{"formula": "MgIrAuZn", "sg": "#47", "xc": "r2SCAN", "spectral width of the indefinite-permittivity range [eV]": 0.00, "average interband ε₂ between 800 and 2500 nm": 28}
{"formula": "Pt8In2Bi", "sg": "#123", "xc": "r2SCAN", "spectral width of the indefinite-permittivity range [eV]": 0.00, "average interband ε₂ between 800 and 2500 nm": 51}
{"formula": "Sr2YMg9", "sg": "R-3m", "xc": "r2SCAN", "spectral width of the indefinite-permittivity range [eV]": 0.00, "average interband ε₂ between 800 and 2500 nm": 41}
{"formula": "IrPt2Zn8", "sg": "#71", "xc": "r2SCAN", "spectral width of the indefinite-permittivity range [eV]": 0.00, "average interband ε₂ between 800 and 2500 nm": 29}
{"formula": "Ca5Ga2Sn5", "sg": "#12", "xc": "r2SCAN", "spectral width of the indefinite-permittivity range [eV]": 0.06, "average interband ε₂ between 800 and 2500 nm": 29}
{"formula": "Cu2At3", "sg": "Imm2", "xc": "r²SCAN+rVV10", "spectral width of the indefinite-permittivity range [eV]": 0.00, "average interband ε₂ between 800 and 2500 nm": 4.7}
{"formula": "YCu6Zn6", "sg": "#71", "xc": "r2SCAN", "spectral width of the indefinite-permittivity range [eV]": 0.00, "average interband ε₂ between 800 and 2500 nm": 65}
{"formula": "Sr2Pd2Zn", "sg": "#71", "xc": "r2SCAN", "spectral width of the indefinite-permittivity range [eV]": 0.00, "average interband ε₂ between 800 and 2500 nm": 23}
{"formula": "SrCa5Mg4", "sg": "#123", "xc": "r2SCAN", "spectral width of the indefinite-permittivity range [eV]": 0.00, "average interband ε₂ between 800 and 2500 nm": 13}
{"formula": "Hf2TiPt", "sg": "#123", "xc": "r2SCAN", "spectral width of the indefinite-permittivity range [eV]": 0.00, "average interband ε₂ between 800 and 2500 nm": 41}
{"formula": "CaMg3Zn3", "sg": "P63/m", "xc": "r2SCAN", "spectral width of the indefinite-permittivity range [eV]": 0.00, "average interband ε₂ between 800 and 2500 nm": 62}
{"formula": "Mg8AuZn2", "sg": "#71", "xc": "r2SCAN", "spectral width of the indefinite-permittivity range [eV]": 0.00, "average interband ε₂ between 800 and 2500 nm": 38}
{"formula": "Ca4MgGa3", "sg": "P4/mmm", "xc": "r2SCAN", "spectral width of the indefinite-permittivity range [eV]": 0.00, "average interband ε₂ between 800 and 2500 nm": 24}
{"formula": "ZrTiZn6", "sg": "#187", "xc": "r2SCAN", "spectral width of the indefinite-permittivity range [eV]": 0.00, "average interband ε₂ between 800 and 2500 nm": 33}
{"formula": "In2Sn2Bi", "sg": "#139", "xc": "r²SCAN+rVV10", "spectral width of the indefinite-permittivity range [eV]": 0.00, "average interband ε₂ between 800 and 2500 nm": 74}
{"formula": "Rh2PdZn3", "sg": "#65", "xc": "r2SCAN", "spectral width of the indefinite-permittivity range [eV]": 0.00, "average interband ε₂ between 800 and 2500 nm": 20}
{"formula": "Au3Bi4", "sg": "#12", "xc": "r²SCAN+rVV10", "spectral width of the indefinite-permittivity range [eV]": 0.00, "average interband ε₂ between 800 and 2500 nm": 66}
{"formula": "HfTaCAs", "sg": "P-6m2", "xc": "r2SCAN", "spectral width of the indefinite-permittivity range [eV]": 0.00, "average interband ε₂ between 800 and 2500 nm": 40}
{"formula": "SrPdAgIn", "sg": "#160", "xc": "r2SCAN", "spectral width of the indefinite-permittivity range [eV]": 0.00, "average interband ε₂ between 800 and 2500 nm": 15}
{"formula": "CaPd2As2", "sg": "#129", "xc": "r2SCAN", "spectral width of the indefinite-permittivity range [eV]": 0.00, "average interband ε₂ between 800 and 2500 nm": 42}
{"formula": "Sr2Pt3Zn4Ga", "sg": "#115", "xc": "r2SCAN", "spectral width of the indefinite-permittivity range [eV]": 0.00, "average interband ε₂ between 800 and 2500 nm": 40}
{"formula": "Hf2ZrIn", "sg": "#123", "xc": "r2SCAN", "spectral width of the indefinite-permittivity range [eV]": 0.00, "average interband ε₂ between 800 and 2500 nm": 49}
{"formula": "Ba2Pd4SnSb3", "sg": "P-4m2", "xc": "r2SCAN", "spectral width of the indefinite-permittivity range [eV]": 0.00, "average interband ε₂ between 800 and 2500 nm": 27}
{"formula": "Y3Mg4Pd4", "sg": "Immm", "xc": "r2SCAN", "spectral width of the indefinite-permittivity range [eV]": 0.00, "average interband ε₂ between 800 and 2500 nm": 49}